First-principles data

- individual Sb atom on a free-standing 1H-MoSe$_2$ monolayer in which O occupies one Se site of the upper Se plane, adatom binding site reached from the lower side: r2SCAN+rVV10 (remark: this method missed its lab check) z − z$_{mid}$, with z$_{mid}$ the mid-plane of the sheet -4.67 Å